First-principles data

When Rh substituting for Ge (site 2 of 2) in Ge (P43212) (1 in 24) is calculated with optB86b-vdW, the calculated electronic gap between occupied and empty levels is 0.000 eV.
When ScGe3 (P6_3/mmc, no. 194) is calculated with GGA-PBEsol, the cell volume per atom is 17.9 A^3/atom.